DFT results

DFT-PBEsol gives the (001) CoPSe surface (#198) (11.0 Å film) an ionization energy of 5.0 eV. DFT-r2SCAN predicts that the (100) surface of CsLiMgS2 (I-4m2) (4.2 Å film) has an ionization energy of 4.7 eV. GW (G0W0@HSE06) gives BaSrIn4O8 (Pm) a computed band gap of 4.0 eV. PET-MAD-S 1.6 (machine-learned potential) predicts that the (010) surface of Zn5S2SeTe2 (Cm) (4.0 Å film) has a surface energy of 0.3 J/m2. DFT-PBEsol predicts that the (11-20) BaCaZn2Ge2 surface (#164) (8.7 Å film) has an electron affinity of 2.8 eV. DFT-PBEsol gives Ir5Pd (#164) a density of states within about 0.4 eV of the Fermi level of 1.038 states/eV per atom. DFT-PBEsol gives the (10-10) InSbSe2 surface (#166) (7.2 Å film) a mean distance to the nearest neighbour of 2.740 Å, a distance between the film's outermost nuclei of 6.391 Å and a shortest distance between two atoms of 2.607 Å. DFT-r2SCAN gives a neutral Hf vacancy in Sc4Hf3ZrN8 (#166) (32-atom cell) a mean outward shift of the defect site's first shell of neighbours of 0.128 Å and a largest shift of a host atom of 0.131 Å. DFT-PBEsol predicts that a (10-10)-oriented film of CrRh2 (about 12 Å thick, with Ru for the outermost Rh) has a mean distance to the nearest neighbour of 2.483 Å, a height between the outermost atoms of 10.27 Å and a distance from a replaced site to the nearest atom of the rest of the film of 2.412 Å. DFT-PBEsol predicts that HfPd5In4 (#123) has a volume of 17 Å³/atom. rVV10 predicts that a neutral Se interstitial in HfZr3Se6Te2 (P3m1) (36-atom cell) has a density of states within about 0.4 eV of the Fermi level of 0.285 states/eV per atom. r2SCAN+SOC predicts that the (11-20) Ba2Pt2Al surface (#166) (4.4 Å film) (remark: doubtful) has a density of states within about 0.2 eV of the Fermi level of 0.788 states/eV per atom. DFT-PBEsol predicts that the (100) surface of HgC4N2H4Br2 (C2/m) (17.9 Å film) has an electron affinity of 4.0 eV. DFT-HSE06 predicts that a substitutional Bi impurity at the Sn site (next to 1 Ge and 3 Sn) in Sn5Ge2Si5 (#6) (1 in 10) has a density of states within about 0.4 eV of the Fermi level of 0.161 states/eV per atom. PBE0-1/3 gives Y6LaSbO12 (#148) a computed band gap of 4.7 eV. DFT-HSE06 gives the (110) Cu2HgGeS2Se2 surface (#42) (5.6 Å film) an ionization energy of 6.4 eV. EAM (force field) predicts that the (010) CoCu2Al4 surface (#8) (5.5 Å film) has a surface energy of 1.4 J/m2. OFR2 gives a neutral Sc-on-Au antisite defect (8-fold site) in Sc4Au3In (#166) (32-atom cell, from the pure elements) (remark: doubtful: it includes the strain energy of another functional's geometry) a formation energy of 2.3 eV. r2SCAN+D3(BJ) gives a substitutional Ta impurity at the Y site in Y2IrPt3Al4 (#115) (1 in 8) a density of states within about 0.4 eV of the Fermi level of 0.508 states/eV per atom. DFT-r2SCAN predicts that the (101) surface of V5GaGe2 (I4/mcm) (8.5 Å film) has a surface energy of 2.1 J/m2. DFT-PBEsol predicts that MoRu2Al (#123) has a bulk modulus of 263 GPa. DFT-PBEsol gives a substitutional Cd impurity at the Co site in Heusler NbCo2Al (6.25% Cd) a density of states within about 0.4 eV of the Fermi level of 0.562 states/eV per atom, a spin polarisation near the Fermi level of -3.84 %, a net spin moment of the cell of 14.68 μB and a largest spin moment on one atom of 1.060 μB. DFT (LDA) predicts that Ge substituting for Te in AgAlTe2 (I-42d) (1 in 16) (remark: doubtful: it includes the strain energy of another functional's geometry) has a substitution energy of 1.9 eV. SG4 gives the (001) alpha-UB2C surface (12.2 Å film) a work function of 4.4 eV. DFT-PBEsol predicts that Ti4Bi3Sb (#146) has a density of states within about 0.4 eV of the Fermi level of 0.675 states/eV per atom and an energy of mixing from TiBi and TiSb in the P213 structure of 5.861 meV/atom. DFT-r2SCAN predicts that a neutral Fr vacancy in FrAgS (#63) (24-atom cell) (remark: doubtful: the moment doesn't fit the electron count, so bands are partly filled on this k-mesh) has a net spin moment of the cell of 0.777 μB and a largest spin moment on one atom of 0.062 μB. PET-MAD-S 1.6 (machine-learned potential) gives a neutral Ir-on-La antisite in LaIr2Ga2 (P4/nmm) (30-atom cell, from the pure elements) a formation energy of 5.4 eV. DFT-r2SCAN predicts that Y8CoIr3Pd2 (Pm) has a density of 8.204 g/cm³, a mean distance to the nearest neighbour of 2.916 Å, a lattice constant a of 8.340 Å, a lattice constant b of 4.814 Å, a lattice constant c of 8.341 Å and a β of the conventional cell of 109.5 °. DFT-r2SCAN gives the (100) Ti2Nb5Mo surface (#139) (9.1 Å film) a work function of 4.6 eV. PET-MAD-S 1.6 (machine-learned potential) gives Ca3PdGa3Sn2 (P-62m) a volume of 23 Å³/atom. HISS+SOC predicts that a nanosheet of Bi2STeI2 (#6) (3 layers) (remark: doubtful) has an electron affinity of 6.5 eV. DFT-r2SCAN gives the (100) AgCu9 surface (#65) (3.6 Å film) a mean distance to the nearest neighbour of 2.460 Å, a distance between the film's outermost nuclei of 2.801 Å and a shortest distance between two atoms of 2.421 Å.